[HSE] Si, complex formed by a tellurium substitutional and a sulfur substitutional, charge +1, spin 1/2, about Cs symmetry, nucleus: Te with 3 Si at 2.56 to 2.57 Å, part of the defect, 4.04 Å from the atom with the most spin (remark: probably depends on the cell's size; sensitive to the k-mesh): site spin magnetisation (Voronoi-cell integration) = 0.013 electrons, PAW-sphere s spin population of the atom = 0.009 electrons, p-projected spin magnetization within the atom's PAW sphere = -0.004 electrons, integrated d spin density inside the atomic PAW sphere = 0.002 electrons
[r²SCAN] monoclinic (P21/c) HfO2 with Si on 3.12% of the cation sites and Ce on 3.12% of the cation sites, stress-free, one quasi-random Hf30SiCeO64 cell: direction-averaged clamped-strain static permittivity = 18.0, smallest principal static relative permittivity, strain-clamped = 15.2, intermediate principal low-frequency dielectric constant at constant strain, ionic plus electronic = 18.2, largest principal static ε_r at constant strain = 20.6
[rev-vdW-DF2] acetylacetonate ligand loss from AlH(acac)* on Al-terminated NiAl(100), leaving AlH* and acac* on the surface, acac: acetylacetonate: stretched Al-O bond length in the TS geometry (bond breaking) = 3.01 Å, TS imaginary mode frequency with a frozen slab (absolute value) = 31 1/cm, E_ZPE(TS) − E_ZPE(IS) = -0.06 eV
[r²SCAN on HSE06 geometries] A-type La2O3, complex formed by a nitrogen dopant on an oxygen site and a germanium dopant on a lanthanum site, charge +1, spin 1/2, on the O site with 4 La at a mean 2.39 Å, about C1 symmetry, nucleus: La with 6 O at 2.35 to 2.75 Å and 1 N at 2.61 Å, 2.61 Å from the atom with the most spin (remark: this charge is never the stable one; the isotropic part lacks core polarization): isotropic part of the ¹³⁹La hyperfine tensor = 4.95 MHz, lanthanum-139 axial hyperfine parameter b (with A∥ = a + 2b) = 8.48 MHz
[RPBE//rev-vdW-DF2] CH3CNH/Pt(111) (remark: the same calculation in rev-vdW-DF2 missed its lab check): formation energy relative to CH4(g), NH3(g) and H2(g) = 2.38 eV
[rev-vdW-DF2//r²SCAN+rVV10] initially bare α-MoO3(010) slab carrying 5.4 adsorbed HCl per nm², reaction HCl(g) → HCl(surface, split or whole), 1.29 nm² supercell (remark: not checked against measurements; a rebuilt layer, which a real surface needn't reach; the slab may be too thin): average reaction energy from zero to this coverage = -0.32 eV, coverage-averaged reaction energy, 3.1 nm⁻² → this coverage = -0.36 eV
[LDA] Ca-doped SrTiO3 perovskite (7 Ca replacing Sr per 8 f.u.), one quasi-random supercell, stress: none, space group: Pm, pseudocubic axes: a ≤ b ≤ c (remark: not checked against measurements; the perovskite cell's tilts and polarity may come from its cation order): maximum lattice angle deviation from 90° = 0.9 degrees
[r²SCAN] amorphous InGaO_x (In/Ga = 1/1), In atom (bonded to 5 O; 3.74 Å from the defect) at interstitial H (charge +1; as a hydroxyl; nearest metals Ga at 2.3 Å, Ga at 2.5 Å, In at 2.7 Å, In at 2.8 Å and Ga at 3.3 Å) (remark: not checked against measurements; a learned potential made the glass; includes a lasting rearrangement of the glass; without the cell's charged background, about 0.2 eV higher per unit of positive charge; with the core hole its sign may differ): In 1s binding energy shift in the initial-state approximation, relative to the In mean in the pristine film = -0.01 eV, initial-state indium 1s core-electron binding energy minus that of the same atom without the defect = 0.01 eV
[r²SCAN molecular dynamics] BN, B primary knock-on atom (PKA), hexagonal BN structure, atom with 3 N neighbours, 192 atoms at 0 K, lattice from r2SCAN+rVV10, recoil direction [-0.54 -0.46 1 0.4] (43° from a bond), passing 0.8 Å from the B atom 5.0 Å along the path, one run with a 32.6 eV recoil: potential energy relative to the perfect crystal at 2.33 fs = 5.47 eV, potential energy relative to the perfect crystal at 3.29 fs = 8.21 eV, potential energy relative to the perfect crystal at 4.83 fs = 9.39 eV, potential energy relative to the perfect crystal at 7.09 fs = 11.71 eV, potential energy relative to the perfect crystal at 10.13 fs = 15.64 eV, potential energy relative to the perfect crystal at 15.65 fs = 19.45 eV
[rev-vdW-DF2//r²SCAN+rVV10] hydroxylated monoclinic-phase ZrO2 (-111), bridging OH site density 4.5 per nm², reaction O-H* + O-ZrBr3* → (O)2ZrBr2* + HBr (later ligand exchange; following O-H* + ZrBr4 → O-ZrBr3* + HBr; the grafted Zr is bonded to two O and one OH of the surface), 1.33 nm² supercell (remark: not checked against measurements; may be largely strain): product desorption energy = 0.48 eV
[rev-vdW-DF2] CCHCHC* decomposition to CHCHC* + C* on Si-terminated MoSi2 (10-11) of the hexagonal polymorph (remark: not checked against measurements): reaction energy for separately adsorbed reactants and products = -0.16 eV
[HSE06 on r²SCAN geometries] amorphous GaZnO_x (Ga/Zn = 1/5), Ga atom (bonded to 4 O; 3.76 Å from the defect) at an O vacancy holding one H (charge +1; as H on metal; the missing O was bonded to 1 Ga and 3 Zn; nearest metals Ga at 1.8 Å, Zn at 2.1 Å, Zn at 2.6 Å, Zn at 2.8 Å and Ga at 3.2 Å) (remark: such values missed their lab check; a learned potential made the glass; the sign means little, as η is near 1): ⁷¹Ga quadrupolar coupling constant C_Q = 9.5 MHz
[PBEsol + Landauer transport] Zn in bcc Mo (at the Σ7 (321)[-111] STGB), replacing Mo, 1.08 solute atoms per nm² (remark: the same calculation in r2SCAN missed its lab check on pure metals' clean boundaries; may not be converged): increase in resistance-area product over the clean boundary = 0.092 fΩ m², specific resistance = 0.830 fΩ m², mean electron reflectance = 50.6 %, conductance per area from the Landauer formula = 0.6092 ×10¹⁵ S/m²
[r²SCAN] cubic GaAs [#216], H_i at the As core of the vacancy-type Frank partial, b = 1/3⟨111⟩, ξ = ⟨110⟩, SF plane (111), best core geometry from the search, supercell length 16.0 Å per defect along the line: distance between H and its closest neighboring atom at the core, charge +1 = 1.52 Å, q_Löwdin(H) at the dislocation core, defect charge q = +1 = 0.02 e, distance from the dislocation core center to the most stable site, q = +1 = 1.3 Å, excess Voronoi volume of its most stable site in the clean dislocation core, for charge state +1 = 4.7 %
[r²SCAN+rVV10] near-interface Al-O bond in amorphous Al2O3/SnO(001), 0.4 Å into the amorphous Al2O3 from interface 1, total charge 0, reaction: Al-O + HF → Al-F + H-O (remark: one path at one site in one model; the bonds that change differ from those named; an end point may not be fully relaxed; may include a change elsewhere in the stack; the path dips below its start; not checked against measurements): initial-state energy, E_IS, with the lone neutral site and HF in the gas phase as the energy zero = -0.15 eV
[r²SCAN+rVV10] hydroxylated monoclinic HfO2(-111) with terminal and bridging OH densities of 2.3 and 2.3 nm⁻² respectively, band of the Hf-O stretch of OH bonded to two Hf (one mode per cell) at the reacting site before the step O-H* + O-MoO2Cl* → (O)2MoO2* + HCl (earlier: MoO2Cl2 binds at O-H and loses Cl as HCl), 1.3 nm² surface cell (remark: such values missed their lab check in r2SCAN+rVV10; other bonds also changed, which the equation doesn't show; less sure, as it couples to atoms that were held): harmonic wavenumber = 502 1/cm